Computed values

crystal & symmetry & method & result \\
\hline
CrCo2Al & Fm-3m & PBEsol+SOC & electronic density of states near the Fermi level (within about 0.2 eV) 1.024 states/eV per atom; maximum spin magnetic moment on a single atom 1.505 Bohr magnetons; highest atom-resolved orbital moment m$_L$ in absolute value 0.014 Bohr magnetons \\
cubic CaMgAgY & F$\bar{4}$3m & PET-OMat-S (machine-learned potential) & polycrystalline longitudinal sound velocity 3.905 km s⁻¹; polycrystalline transverse sound velocity 2.083 km s⁻¹; elastic Debye temperature θ$_D$ 232.7 K \\